First-principles data

cubic Au3In4 (space group I-43d, cubic), neutral In-site vacancy (VIn), supercell size: 28 atoms by HSE (remark: doubtful) => density of states within about 0.4 eV of the Fermi level 0.272 states/eV per atom
Cs4PdPtNi2H12 (space group C2/m) by r²SCAN => density of states within about 0.4 eV of the Fermi level 0.147 states/eV per atom, energy of mixing from Cs2PdNiH6 and Cs2PtNiH6 in the P-3m1 structure 8.330 meV/atom
Nb2CuCS2 (space group P3m1), neutral Cu-on-S antisite (6-fold site), 24-atom cell by r²SCAN => density of states within about 0.4 eV of the Fermi level 0.287 states/eV per atom
cubic Ti3Sn (space group Pm-3m, cubic) by rev-vdW-DF2 => density of states within about 0.4 eV of the Fermi level 1.516 states/eV per atom
V (space group Im-3m), W substituting for V, 1 in 32 by GGA-PBEsol => density of states within about 0.4 eV of the Fermi level 1.554 states/eV per atom
hexagonal ZrIr3B4 (space group P63/m, hexagonal), O substitutional on B (OB) (6-fold site), substitution level 1/16 by r²SCAN => density of states within about 0.4 eV of the Fermi level 0.217 states/eV per atom
SrTiVO5 (space group C2/c), La substituting for Sr, 1 in 4 by GGA-PBEsol => density of states within about 0.4 eV of the Fermi level 0.405 states/eV per atom, spin polarisation near the Fermi level 64.59 %, net spin moment of the cell 4.98 μB, largest spin moment on one atom 0.734 μB
orthorhombic La4Ni3Sb8 (space group Fmm2, orthorhombic), Ga substitutional on Sb (GaSb) (site 3 of 3), substitution level 1/16 by optB88-vdW => density of states within about 0.4 eV of the Fermi level 0.538 states/eV per atom
monoclinic Al2AsSb (space group Cm, monoclinic), Bi substitutional on Sb (BiSb) (site 1 of 3), substitution level 1/8 by r²SCAN => density of states within about 0.4 eV of the Fermi level 0.281 states/eV per atom
tetragonal Sc4RuIr3 (space group I4/mmm, tetragonal), Hf substitutional on Sc (HfSc), substitution level 1/16 by HSE => density of states within about 0.4 eV of the Fermi level 0.198 states/eV per atom
La3Rh2 (space group R-3), neutral La vacancy (14-fold site), 30-atom cell by GGA-PBEsol => density of states within about 0.4 eV of the Fermi level 0.729 states/eV per atom
tetragonal SrNi4In2 (space group I4/mcm, tetragonal), Sn substitutional on In (SnIn), substitution level 1/8 by GGA-PBEsol => density of states within about 0.4 eV of the Fermi level 0.898 states/eV per atom
tetragonal WRhPtNi (space group I-4m2, tetragonal), Zn substitutional on Pt (ZnPt), substitution level 1/8 by HSEsol => density of states within about 0.4 eV of the Fermi level 0.410 states/eV per atom
monoclinic PdIn (space group C2/m, monoclinic) by DFT-LDA => density of states within about 0.4 eV of the Fermi level 0.371 states/eV per atom
ZrIrIn5 (space group P4/mmm), neutral Zr vacancy, 28-atom cell by DFT-LDA => density of states within about 0.4 eV of the Fermi level 0.374 states/eV per atom
Ca3Ir4Sn4 (space group I-42m) by rev-vdW-DF2 => density of states within about 0.4 eV of the Fermi level 0.462 states/eV per atom
Y5SiSe4 (space group I4/m), neutral Se interstitial, 30-atom cell by HSE => density of states within about 0.4 eV of the Fermi level 0.303 states/eV per atom
FeCo2 (space group R3m), Al substituting for Co (16-fold site), 1 in 16 by r²SCAN => density of states within about 0.4 eV of the Fermi level 0.771 states/eV per atom, spin polarisation near the Fermi level -64.36 %, net spin moment of the cell 49.48 μB, largest spin moment on one atom 3.130 μB
orthorhombic La6InAu11Ag3Ga9 (space group C222, orthorhombic) by HSE => density of states within about 0.4 eV of the Fermi level 0.441 states/eV per atom
hexagonal LaNiGe (space group P63/mmc, hexagonal), neutral La-site vacancy (VLa), supercell size: 24 atoms by GGA-PBEsol => density of states within about 0.4 eV of the Fermi level 0.950 states/eV per atom
tetragonal Mg7CuO8 (space group P4/mmm, tetragonal) by HSE (remark: doubtful: a missing or small moment may come from starting with too little spin, or none) => density of states within about 0.4 eV of the Fermi level 0.082 states/eV per atom
monoclinic Zr3Nb2CN4 (space group Cm, monoclinic), neutral N-site vacancy (VN) (site 1 of 4), supercell size: 30 atoms by HSE => density of states within about 0.4 eV of the Fermi level 0.300 states/eV per atom
cubic Ir2NiGa (space group Fm-3m, cubic), Fe substitutional on Ir (FeIr), substitution level 1/16 by r²SCAN => density of states within about 0.4 eV of the Fermi level 0.548 states/eV per atom, spin polarisation near the Fermi level -45.83 %, net spin moment of the cell 17.1 μB, largest spin moment on one atom 3.041 μB
monoclinic Mg3Y4Ru2 (space group P2/m, monoclinic), neutral Mg antisite on the Ru site (MgRu), supercell size: 36 atoms by r2SCAN+SOC => density of states within about 0.4 eV of the Fermi level 0.773 states/eV per atom